Crystal  Space group  System  Functional  Remark  Result
interstitial oxygen near the interface between amorphous HfO₂ and the underlying amorphous In₃GaZn₂O₈  -  4.3 Å into the amorphous In3GaZn2O8 from interface 2, bonded to 2 In + 2 Zn at charge +2, bonded to 3 In + 1 Zn at charge -2  hybrid DFT (HSE06)  one site in one model; the glass itself may hold the carrier; includes a wider rearrangement of the stack; the defect moves or rebonds away from this site; not converged with the cell's size; this method missed its lab check; includes rebonding  configuration coordinate displacement ΔQ for the +1/-2 transition 31.6 amu^½ Å
Ge(100)-(2×1), with one OH and one H on each dimer, and every OH on the same side of the row  -  Si atom (in SiH4, which has no bond to the surface; bonded to 4 H) of reacted Si2H6 (split into H3OSi (with OH from the slab, on Ge) and H4Si (with no bond to the surface)), coverage 0.78 per nm²  PBEsol ΔSCF on r2SCAN+rVV10 geometries  not checked against measurements; other products may be lower  Si 2p3/2 binding energy shift relative to Si bonded to 3 H and Si in gas-phase Si₂H₆ -1.30 eV
amorphous form of In₂O₃  -  O atom (bonded to 4 In; 3.38 Å from the defect) at interstitial H (charge +1; as a hydroxyl; nearest metals In at 2.7 Å, In at 2.7 Å, In at 2.7 Å, In at 3.2 Å and In at 3.8 Å)  LAK on r2SCAN geometries  such values missed their lab check; a learned potential made the glass; the structure isn't a minimum in HSE06  ¹⁷O C_Q -1.66 MHz
gaseous As(O)H  -  name: hydridooxoarsenic  binary-encounter-Bethe (BEB) theory on G0W0 levels//ωB97X-D3(BJ)  not checked against measurements  Maxwellian electron-impact ionization rate coefficient at Te = 2 eV 1.3e-16 m³/s; Maxwellian electron-impact ionization rate coefficient at Te = 3 eV 1.2e-15 m³/s; Maxwellian electron-impact ionization rate coefficient at Te = 5 eV 7.7e-15 m³/s; Maxwellian electron-impact ionization rate coefficient at Te = 10 eV 4e-14 m³/s
zinc blende GaN co-doped with 16.7% Mg and 16.7% Ge on the cation sites  -  stress-free, one quasi-random Ga32Mg8Ge8N48 cell  r2SCAN+rVV10  -  average QTAIM atomic charge of Ga 1.65 e; average QTAIM atomic charge of Ge 2.05 e; average QTAIM atomic charge of Mg 1.69 e; average QTAIM atomic charge of N -1.72 e
amorphous Ga-Zn oxide (Ga:Zn = 1:1)  -  Ga atom (bonded to 4 O; 2.44 Å from the defect) at an O vacancy (charge +2; the missing O was bonded to 2 Ga and 1 Zn; nearest metals Ga at 2.0 Å, Ga at 2.4 Å, Zn at 2.7 Å, Ga at 3.5 Å and Ga at 3.7 Å)  HSE06 on r2SCAN geometries  such values missed their lab check; a learned potential made the glass  NQCC C_Q for Ga-71 -12.7 MHz
polar orthorhombic (Pca21) ZrO₂ with Y on 6.25% of the cation sites and H on 3.12% of the anion sites  -  stress-free, one quasi-random Zr30Y2O62H2 cell  DFT (PBEsol)  not checked against measurements  polycrystalline bulk modulus in the Hill approximation 202 GPa; Hill average of the shear modulus, μH 98 GPa
aluminium nitride (AlN)  -  pair made of a Mg atom occupying an Al lattice site and an interstitial H atom, net spin 1 μB at charge +1 and 0 μB at charge 0  hybrid DFT (HSE06)  -  charge-state transition level (+1/0) referenced to the VBM 0.11 eV; charge-state transition level (+1/0) under the CBM 5.48 eV
initially adsorbate-free Cu(111) slab with N added at an areal density of 13.7 nm⁻²  -  recoil ejection of N from the surface, kick along the outward normal to the N atom, which has 4 N-Cu bonds to the surface and is outermost, 0.66 nm² cell at 0 K  r2SCAN molecular dynamics  not checked against measurements  est. post-escape outward K.E. of N (recoil energy 8.225 eV) 2.29 eV
amorphous In-Ga-Zn oxide (In:Ga:Zn = 5:1:3)  -  O atom (bonded to 3 In and 1 Zn at 2.08 to 2.29 Å), defect-free, quenched sample 5  r2SCAN with semicore states  such values missed their lab check; a learned potential made the glass  ¹⁷O C_Q 3.35 MHz
hydroxylated (101) face of α-cristobalite SiO₂ with 4.9 OH nm⁻² present as single silanols  -  band of the bend of OH bonded to Hf and Si (one mode per cell) at the reacting site before the step O-HfCl2(OH)* + H2O → O-HfCl(OH)2* + HCl (earlier: HfCl4 binds at O-H and loses Cl as HCl, then H2O replaces the grafted group's Cl with OH, releasing HCl), 1.6 nm² cell  r2SCAN+rVV10  not checked against measurements  surface-normal component of the infrared intensity per cell 270 km/mol
bare Rh(111)  -  recoil ejection of Rh from the surface, kick along the outward normal to the Rh atom, which has 9 Rh-Rh bonds to the surface and is outermost, 0.75 nm² cell at 0 K, one trajectory after a recoil of 7.48 eV  r2SCAN molecular dynamics  -  rise in potential energy 145.73 fs into the simulation 6.43 eV; rise in potential energy 187.73 fs into the simulation 6.60 eV; rise in potential energy 241.73 fs into the simulation 6.89 eV
S substituting for Al at the Al₃Sc(111)/N-terminated TiN(111) coincidence interface  -  one solute atom per 0.87 nm², matched at 1:4 surface cells, rotated by 0°, TiN strained by -3.4% and -3.4%  RPBE  the same calculation in r2SCAN missed its lab check; an idealized interface, with no sites tried inside the TiN; the conductor would break within itself first  change in ideal work of separation per segregant atom, Rice-Wang thermodynamic model, segregant on the TiN fracture surface (negative if embrittling) 1.03 eV
NiF₂ (110)  -  reaction Ni* + 2 F* + 2 pyridine(g) → Ni vacancy + NiF2(py)2(g) (py = pyridine) at a top Ni atom (originally bonded to 5 F), 1.20 nm² cell  ωB97M-V//r2SCAN+rVV10  not checked against measurements; a structure isn't fully relaxed; another spin state is close in energy  total reaction energy per atom removed 3.03 eV
amorphous In-Ga-Zn oxide (In:Ga:Zn = 1:3:2)  -  O atom (bonded to 1 In, 1 Ga and 1 Zn; 2.94 Å from the defect) at an O vacancy with one H 3.8 Å away (charge -1; as H on metal; the missing O was bonded to 3 Ga; the metals nearest to the vacant site are Ga at 1.4 Å, In at 2.1 Å, Zn at 2.4 Å, Ga at 3.3 Å and Ga at 3.4 Å)  DFT (r2SCAN)  not checked against measurements; a learned potential made the glass; metals trap two of the electrons, and in HSE06 such forms are almost never as stable as charge +1; without the cell's charged background, about 0.2 eV higher per unit of positive charge; with the core hole its sign may differ  initial-state O 1s core-level binding energy shift relative to the O average in the defect-free film -0.29 eV; initial-state O 1s core-level binding energy shift relative to the same atom in the defect-free structure -0.11 eV
structural model 3 of SiO₂ on (001)-oriented Si  -  Si vacancy with added 3 H (charge +1; 3.3 Å into the Si from the interface; nearest its centre are H at 1.1 Å, H at 1.2 Å and H at 1.2 Å) in a stack  PBEsol on HSE06 geometries  atoms' shifts narrowly missed their lab check; one small model of the interface  initial-state ΔBE(Si 2p) due to the defect (avg. of 2 atoms, lower ΔBE of 2 site types 3.9 Å from defect center) 0.15 eV; initial-state Si 2p core-level shift (CLS) in binding energy due to the defect for a single atom at 3.9 Å from its centre (higher in value of 2 inequivalent sites there) 0.22 eV; defect-induced Si 2p XPS binding energy shift in the initial-state approximation for the one atom of the lower-valued of 2 types located 4.0 Å from the center of the defect 0.16 eV; initial-state Si 2p core-level shift (CLS) in binding energy due to the defect for a single atom at 4.0 Å from its centre (higher in value of 2 inequivalent sites there) 0.46 eV; defect-induced O 1s core-level binding-energy shift without final-state effects, for an individual atom 4.1 Å from the defect centre 0.20 eV; defect-induced Si 2p XPS binding energy shift in the initial-state approximation, averaged over 3 atoms located 4.1 Å from the center of the defect 0.14 eV
tantalum(III) nitride (TaN)  Fm3̄m  (111) surface, 17.8 Å slab, cut between atomic planes 1.27 Å apart, with Ta outermost on one side and N on the other, reconstructed in a cell of 3.11 × 5.38 Å  DFT (r2SCAN)  in r2SCAN the structure is unstable, or nearly so, even before it's strained; may depend on the slab's thickness; the slab may have begun to change phase, so it may depend on the thickness; the clean faces are a reconstruction, which may need heat to form; the slab has begun to turn into another phase  vacuum work function (on the side cut with Ta outermost) 4.89 eV; vacuum work function (on the side cut with N outermost) 4.66 eV
4H-carborundum  P6₃mc  interstitial Pt atom, 4H polytype, charge 0, atom: C with 4 Si at 1.78 to 2.12 Å and 1 Pt at 2.02 Å, 2.0 Å from the defect  PBEsol ΔSCF on r2SCAN geometries  such values missed their lab check  ΔEB(C 1s) relative to the same site in the perfect lattice 0.42 eV; C 1s binding energy minus its site-averaged value in the defect-free lattice 0.40 eV
B interstitial at the coincidence-site interface between θ-CuAl₂(001) (Al-terminated) and WC-type TaN(0001) (Ta-terminated)  -  one solute atom per 1.08 nm², matched at 3:15 surface cells, rotated by 15°, TaN strained by 0.1% and -3.7%  DFT (r2SCAN)  this method missed its lab check; an idealized interface, with no sites tried inside the TaN; the fracture surfaces are metastable; may depend strongly on the coverage; the host has moments that may be an artifact; the conductor would break within itself first  change in ideal work of separation per segregant atom, Rice-Wang thermodynamic model, segregant on the TaN fracture surface (negative if embrittling) -0.34 eV; change in work of separation per unit area, solute on the TaN fracture surface -0.05 J/m²
amorphous HfO2 on monolayer WS2  -  O dangling bond (backed by one Hf) (charge -1; 2.0 Å into the amorphous HfO2 from the interface; nearest its centre are O at 0.0 Å, Hf at 1.9 Å and Hf at 2.1 Å) in a stack  PBEsol on HSE06+D3(BJ) geometries  atoms' shifts narrowly missed their lab check; one small model of the interface  defect-induced O 1s core-level binding-energy shift without final-state effects, for an individual atom 2.9 Å from the defect centre -0.19 eV; defect-induced O 1s core-level binding-energy shift without final-state effects, for an individual atom 3.0 Å from the defect centre -0.14 eV; defect-induced O 1s XPS binding energy shift in the initial-state approximation for the one atom of the lower-valued of 2 types located 3.4 Å from the center of the defect -0.24 eV; initial-state O 1s core-level shift (CLS) in binding energy due to the defect for a single atom at 3.4 Å from its centre (higher in value of 2 inequivalent sites there) -0.16 eV; defect-induced Hf 4f core-level binding-energy shift without final-state effects, for an individual atom 3.4 Å from the defect centre -0.33 eV; defect-induced Hf 4f XPS binding energy shift in the initial-state approximation for the one atom of the lower-valued of 2 types located 3.6 Å from the center of the defect -0.45 eV
amorphous In-Ga-Zn oxide (In:Ga:Zn = 1:3:6)  -  O atom (bonded to 2 Ga and 1 Zn at 1.85 to 1.94 Å), defect-free, quenched sample 5  r2SCAN with semicore states  such values missed their lab check; a learned potential made the glass  ¹⁷O C_Q -3.80 MHz
monoclinic ZrO2  P21/c  N on O's site, on the O site with 3 Zr neighbours at a mean 2.09 Å, net spin 0 μB at charge +1 and 1 μB at charge 0  HISS  one charge is never the lowest (negative U); a lower electronic state was found; one vibration describes it poorly; the carrier changes its orbital on the way; the host also self-traps holes; such barriers missed their lab check, and real ones can be far lower  classical hole-capture energy barrier from the crossing of the configuration-coordinate curves, initial charge 0 0.05 eV
antipolar o-Hf₀.₂₅Zr₀.₇₅O₂ (Pbca) with 12.5% Sc cation substitution compensated by 3.12% vacancies on the O sublattice  -  stress-free, one quasi-random Zr21Hf7Sc4O62 cell  DFT (PBEsol)  not checked against measurements  short lattice constant of the pseudocubic cell 5.025 Å; intermediate pseudocubic lattice parameter 5.091 Å; longest pseudocubic lattice parameter 5.200 Å
wurtzite-structure ZnO with 12.5% cation-site occupancy by lanthanum and 6.25% charge-compensating metal-site vacancies  -  stress-free, one quasi-random Zn39La6O48 cell, lowest unconstrained path found for polarization reversal in 48 formula units  HSE06 on r2SCAN+rVV10 geometries  not checked against measurements  activation barrier for ferroelectric switching 50.9 meV per formula unit
amorphous In-Zn mixed oxide with a molar In-to-Zn ratio of 1:5  -  O atom (neighbours Zn at 1.89 Å (which has 3 O), Zn at 1.95 Å (4 O), Zn at 1.98 Å (4 O), Zn at 2.03 Å (4 O); 3.03 Å from the defect) at an O vacancy with one H 2.6 Å away (charge +1; as H on metal; the missing O was bonded to 1 In and 3 Zn; the metals nearest to the vacant site are Zn at 2.4 Å, Zn at 2.6 Å, Zn at 2.7 Å, In at 2.9 Å and Zn at 3.1 Å)  HSE06 ΔSCF on r2SCAN geometries  not checked against measurements; a learned potential made the glass; includes a lasting rearrangement of the glass; without the cell's charged background, about 0.2 eV higher per unit of positive charge  EB(O 1s) − ⟨EB(O 1s, defect-free film)⟩ 0.59 eV
Hf₀.₅Zr₀.₅O₂ (tetragonal, P42/nmc) with 6.25% of the anions replaced by Se  -  stress-free, one quasi-random Hf16Zr16O60Se4 cell  r2SCAN+rVV10  the tetragonal cell is distorted, and is tetragonal only on average  Born effective charge Z* of Hf (average) 5.27 e; Born effective charge Z* of Zr (average) 5.36 e; Born effective charge Z* of O (average) -2.72 e; Born effective charge Z* of Se (average) -1.74 e
clean GaP(110)  -  reaction NH3(g) → NH2* + H* (dissociative adsorption; NH2 goes to the Ga atom and H to the P atom) at two bonded surface atoms (bare Ga and bare P), 1.25 nm² cell  r2SCAN+rVV10  -  ZPVE correction to ΔE‡ referenced to the adsorbed reactants -0.20 eV; ΔZPE (separated reactants → transition state) -0.07 eV; ZPE correction to E_ads (before reaction) 0.12 eV; zero-point correction to the reaction energy from the separated reactants to the product -0.03 eV
ligand redistribution WHCl₅(g) + BH₃(g) → WH₂Cl₄(g) + BH₂Cl(g)  -  -  ωB97X-D3(BJ)  -  d(W–H) of the new bond in the first product 1.66 Å; Mayer bond order (MBO) of the newly formed W–H bond in the first product 0.90; Hirshfeld partial charge on the W atom of the first product 0.48 e
the gas-phase ion-pair formation e⁻ + Ti(OMe)4 → Ti(OMe)3⁺ + OCH3⁻ + e⁻  -  -  CCSD(T)//ωB97X-D3(BJ)  not checked against measurements  thermochemical onset at 0 K 9.18 eV
ZrB2  P6/mmm  AlB2-type structure, in tension along [10-10], other stresses relaxed  RPBE  -  tensile Cauchy stress σ at a strain of 1% 4.99 GPa; tensile Cauchy stress σ at a strain of 2.5% 11.9 GPa; tensile Cauchy stress σ at a strain of 5% 21.5 GPa; tensile Cauchy stress σ at a strain of 7.5% 27.6 GPa; tensile Cauchy stress σ at a strain of 8.8% 29.0 GPa; tensile Cauchy stress σ at a strain of 10% 29.9 GPa
alpha-Al2O3  R-3c  Cl on O's site next to Ga on Al's site, charge +2, spin 1/2, about C1 symmetry, nucleus: Al with 5 O at 1.77 to 2.04 Å and 1 Cl at 2.27 Å, 2.01 Å from the atom with the most spin  r2SCAN on HSE06 geometries  the isotropic part lacks core polarization  ²⁷Al isotropic hyperfine coupling constant -9.08 MHz; axial part b of the aluminum-27 hyperfine interaction (A∥ = A_iso + 2b) 0.63 MHz
rhombohedral InGaZnO₄ (R3m) with B substituting for 11.1% of the Ga (1.4×10²¹ dopants per cm³)  -  crystal with Ga and Zn in separate layers, periodic array of neutral dopants, at the undoped r2SCAN lattice, site symmetry m, no spin-orbit coupling  HSE06 on r2SCAN geometries  not checked against measurements; another form is close in energy, and other methods may prefer it  CB velocity ratio (doped/undoped, corrected for zone folding, at the EF expected for 1 e⁻ per dopant) 0.97; spectral weight of the unfolded conduction band at the level corresponding to one electron per dopant 89 %; B character of the conduction band at the Fermi level corresponding to one electron per dopant 0.8 %; contribution of the replaced host atom to the conduction band before doping, at the Fermi level for one electron per dopant 1.8 %